Simulation summary

Task: estimate the r2SCAN+rVV10 result for an m-Hf₀.₅Zr₀.₅O₂ (111) slab in vacuum (P21/c, 5 cation layers) (alternating Hf/Zr planes, (2×1) surface cell, no adsorbates) (remark: this method missed its lab check).
Answer: change from the bulk in the spacing between cation layers 1 and 2 (counted from the surface, mean of both faces) -0.2 % and change from the bulk in the spacing between cation layers 2 and 3 (counted from the surface, mean of both faces) 0.2 %

Q: What does ωB97M-V//ωB97X-D3(BJ) give for gaseous InCl2(NEtMe) (name: dichloro(ethylmethylamido)indium) (remark: not checked against measurements; the ion is at best metastable)?
A: The adiabatic ionization energy is 7.94 eV.

Q: What does PBEsol on r2SCAN+rVV10 geometries give for perovskite-type PbTiO₃ ((001)-oriented film under -3% biaxial strain, space group P4mm, pseudocubic setting with a ≤ b) (remark: not checked against measurements; functionals give different forms of the perovskite cell)?
A: The mean Born effective charge of O along a is -3.25 e, the mean Born effective charge of O along b is -3.25 e and the mean Born effective charge of O along c is -2.84 e.

Q: What does optB88-vdW//rev-vdW-DF2 give for BH₃ adsorbed on Mo(110) with an O precoverage of 8.0 nm⁻² (1.12 nm² surface supercell) (remark: the same calculation in rev-vdW-DF2 missed its lab check on clean surfaces; the layer rearranges into a higher form than its reference, and a lower one may exist)?
A: The adsorption energy (negative if bound) is -1.86 eV and the change in adsorption energy from the clean surface (positive if weaker) is 0.95 eV.

Q: What does RPBE-D3//r2SCAN+rVV10 give for Zr(NEtMe)4 adsorbed on α-cristobalite SiO2(101) with 4.9 single silanols per nm² (associative (non-dissociative) adsorption at 0.61 nm⁻²) (remark: the same calculation in r2SCAN+rVV10 missed its lab check; at best metastable, as a reacted form is lower in r2SCAN+rVV10)?
A: The adsorption energy (negative if bound) is -1.05 eV.

Q: What does optB88-vdW//rev-vdW-DF2 give for the reaction IrCp(CO)2(g) + AlI3(g) + 1/2 H2(g) → IrAl(s) + CpH(g) + 2 CO(g) + 3/2 I2(g) (remark: this method missed its lab check, putting depositions too far uphill)?
A: The electronic reaction energy is 2.10 eV, the reaction free energy with each gas at 1 bar (200 °C) is 0.80 eV, the reaction free energy with each gas at 1 bar (300 °C) is 0.54 eV and the reaction free energy with each gas at 1 bar (400 °C) is 0.28 eV.

Q: What does r2SCAN give for AlN in the wurtzite structure (unstrained)?
A: The longitudinal sound speed along c at open circuit is 11.20 km/s.

Q: What does transition-state theory on optB88-vdW//r2SCAN+rVV10 (no better than guessing on published processes) give for the initial uptake of tricarbonyl(trimethylenemethane)ruthenium after the inhibitor acetylacetone (enol) (100 Pa; a layer with a one-molecule gap in each cell wherever it stays) on bare (001)-oriented C54 TiSi₂ compared to amorphous SiO₂ having 4.1 OH sites per square nanometer (P_prec = 10 Pa) (remark: r2SCAN+rVV10 missed its lab check on sticking probabilities; first steps on ideal surfaces, not a film's selectivity; one patch of a glass that a learned potential made; the limits are for a further step that takes 1 s or no time; the reference surface relaxed to a lower form; the slab has a lower form; this approach missed its lab check on selectivity; uptake on TiSi2(001) is rough)?
A: The lower limit of log10 of the uptake rate on TiSi2(001) over that on SiO2 (250 °C) is 4.5, the lower limit of log10 of the uptake rate on TiSi2(001) over that on SiO2 (350 °C) is 1.9, the upper limit of log10 of the uptake rate on TiSi2(001) over that on SiO2 (250 °C) is 6.7 and the upper limit of log10 of the uptake rate on TiSi2(001) over that on SiO2 (350 °C) is 8.7.

Q: What does ωB97M-V/SMD//B3LYP-D4 give for the third transition state in the aqueous cleavage of the Si-N bond of SiH2(NH2)-NHSiH3 (a cluster model of hydrogen-rich nitride or polysilazane) by HF with H3O⁺ (3 further explicit waters, etchant at 1 mol/L, its parts already together, associative path; at this point: Si-F forms and H transfer)?
A: The Si-N Wiberg bond order (bond to the leaving group) is 0.41, the intrinsic atomic orbital charge on the central Si is 1.29 e, the intrinsic atomic orbital charge on the leaving N is -0.94 e and the Si-F Wiberg bond order (forming bond) is 0.15.

Q: What does ωB97M-V//ωB97X-D3(BJ) give for the gas-phase addition MoO2I2 + HCHO → Mo(HCOO)(OH)I2 (remark: not checked against measurements)?
A: The transition-state enthalpy at 298 K (relative to the separated reactants, singlet path, step 2 of 2) is 215.1 kJ/mol.

Task: estimate the harmonic transition-state theory on optB88-vdW//rev-vdW-DF2 result for the reaction SiH3Cl* → SiH3* + Cl* on Si-terminated Mo5Si3(110) (remark: the same calculation in rev-vdW-DF2 missed its lab check on barriers; a lower path, on which other bonds change too, may exist; it probably has a faster way to split).
Answer: log10 of the forward rate constant in s⁻¹ (200 °C) 1.5, log10 of the forward rate constant in s⁻¹ (300 °C) 3.4, log10 of the forward rate constant in s⁻¹ (400 °C) 4.8, log10 of the backward rate constant in s⁻¹ (300 °C, per site at unit coverages) -4.4 and log10 of the reaction probability per collision from the gas (300 °C) -2.8

Q: What does r2SCAN + Boltzmann transport give for hexagonal close-packed Ru(0001) with one F adsorbate per cell (surface cell area 101 Å²) (remark: this method missed its lab check)?
A: The diffuseness 1 - p of electron scattering (share of drift momentum lost, 0 if specular) is 0.151, the added resistivity times thickness per surface of a thick film is 1.08 μΩ cm nm, the diffuse-scattering cross-section per defect is 11.7 Å² and the rise in resistivity times thickness over the clean surface's, scaled to one defect per nm² is 0.84 μΩ cm nm.

Task: estimate the DD-PBE0 on HSE06 geometries result for Zr-site Sn in monoclinic zirconia (space group P2₁/c) (charge +1, spin 1/2, about C1 symmetry, nucleus: Zr with 7 O at 2.05 to 2.27 Å, 2.27 Å from the atom with the most spin).
Answer: quadrupole coupling eQVzz/h of ⁹¹Zr -32.6 MHz and net spin on the atom (in its Voronoi cell) -0.013 electrons

Q: What does DLPNO-CCSD(T)/CBS//B3LYP-D4 plus ωB97M-V/SMD solvation give for the aqueous cleavage of the Si-O bond of SiF3-OB(OH)2 (a cluster model of borosilicate glass) by OH⁻ (3 further explicit waters, etchant at 1 mol/L, associative path) (remark: this method missed its lab check; the change with temperature is unreliable)?
A: The log10 of the Eyring rate per bond in s⁻¹ (80 °C, 1 mol/L of etchant) is 0.9.

Q: What does scalar-relativistic r2SCAN give for an isolated system of one neutral calcium atom and one neutral bismuth atom (spin treatment: unrestricted, state: lowest found)?
A: The expectation value of S² (0.3 Å apart) is 0.75, the expectation value of S² (0.35 Å apart) is 0.76, the expectation value of S² (0.4 Å apart) is 0.76, the expectation value of S² (0.45 Å apart) is 0.76, the expectation value of S² (0.5 Å apart) is 0.76 and the expectation value of S² (0.6 Å apart) is 0.77.

Q: What does LAK + Boltzmann transport with a constant mean free path give for C3 La2 Ni5 (space group P4/mbm) (r²SCAN geometry) (remark: the same calculation in r2SCAN missed its lab check)?
A: The apparent carrier density from the size of the mean Hall coefficient at 295 K is 0.161 ×10²² cm⁻³ and the Hall mobility at 295 K per nm of mean free path is 4.52 cm²/(V s).

Q: What does transition-state theory on optB88-vdW//r2SCAN+rVV10 give for the reaction SiMe2(NMe2)2 → SiMe2(NMe2)* + NMe2* (SiMe2(NMe2)2 = bis(dimethylamino)dimethylsilane) on amorphous HfO₂ with 6.7 OH/nm² (lateral cell area 1.19 nm², under 10 Pa of gas) (remark: r2SCAN+rVV10 missed its lab check on sticking probabilities; one patch of a glass that a learned potential made; with estimated vibrations)?
A: The log10 of the rate constant of the reaction from the adsorbed state in s⁻¹ (250 °C) is -1.8.

Q: What does r2SCAN + spin-orbit coupling + Boltzmann transport with a constant mean free path give for Chevrel phase LuMo₆S₈ (r²SCAN geometry) (remark: not checked against measurements)?
A: The transverse orbital magnetoresistance Δρ/ρ (averaged over three axes, with field times mean free path at 100 T nm) is 0.99 %, the transverse orbital magnetoresistance Δρ/ρ (averaged over three axes, with field times mean free path at 1000 T nm) is 27 %, the longitudinal orbital magnetoresistance Δρ/ρ (averaged over three axes, with field times mean free path at 100 T nm) is 0.39 % and the longitudinal orbital magnetoresistance Δρ/ρ (averaged over three axes, with field times mean free path at 1000 T nm) is 15 %.

Task: estimate the r2SCAN result for Pca2₁ Hf₀.₅Zr₀.₅O₂ with 6.25% Ge on the cation sites (unstressed, a single quasi-random Hf₁₅Zr₁₅Ge₂O₆₄ supercell, uniform P reversal in which polar and spacer layers trade places) (remark: not checked against measurements).
Answer: energy of the reversed state relative to the start, with the dopants left in place 0.0 meV per formula unit and spontaneous polarization (half the charge switched along c) 41.4 μC/cm²

Q: What does DD-PBE0 on HSE06 geometries give for a pair made of C-site Cl and a H interstitial defect in 4H-silicon carbide (space group P6₃mc) (4H polytype, charge -1, spin 1/2, on the hexagonal site of C, about C1 symmetry, nucleus: Si with 4 C at 1.88 to 1.89 Å, 2.65 Å from the atom with the most spin)?
A: The net spin on the atom (in its Voronoi cell) is 0.055 electrons.

Task: estimate the LAK on r2SCAN geometries result for an O atom (bonded to 3 In at 2.05 to 2.12 Å) in amorphous In-Ga-Zn oxide (In:Ga:Zn = 5:1:3) (defect-free, quenched sample 3) (remark: such values missed their lab check; a learned potential made the glass).
Answer: quadrupole coupling C_Q of ¹⁷O 4.18 MHz

Task: estimate the HSE06 ΔSCF on r2SCAN geometries result for Y-site Si in C-type yttrium oxide (charge +1, on the Y site with 6 O at 2.25 to 2.33 Å, atom: O with 3 Y at 2.14 to 2.16 Å, 3.0 Å from the defect) (remark: such values missed their lab check).
Answer: core-level O 1s binding-energy shift (relative to the perfect crystal) -0.35 eV

Task: estimate the r2SCAN + spin-orbit coupling + Boltzmann transport with a constant relaxation time result for In3 Ir1 (space group P4₂/mnm) (r²SCAN geometry) (remark: the same calculation in r2SCAN missed its lab check on Hall coefficients for a constant mean free path; the mean Hall coefficient's sign depends on the scattering that is assumed).
Answer: ordinary weak-field Hall coefficient at 295 K (negative if electron-like) (field along a) -1.31 ×10⁻¹⁰ m³/C, ordinary weak-field Hall coefficient at 295 K (negative if electron-like) (field along c) -27.9 ×10⁻¹⁰ m³/C and ordinary weak-field Hall coefficient at 295 K (negative if electron-like) (averaged over directions) -10.2 ×10⁻¹⁰ m³/C

Task: estimate the G0W0 from r2SCAN + r2SCAN relaxation energies result for N-site B in Al7 N8 Sc1 (space group Cm) (ordered-alloy cell, site 2a, Al coordination number 4, mean interatomic distance to these Al atoms 1.94 Å) (remark: an unsure finite-size correction; the host's gap may be too narrow; not converged with the cell's size; not checked against measurements).
Answer: transition level above valence band (+4/+3) 1.65 eV